tetragonal manganese palladium nitride (MnPdN2) (space group I-42d, tetragonal), ε = -3.6% along [100], all other strain components zero
functional: v2-sregTM
DOS within ~0.2 eV of EF: 0.712 states/eV per atom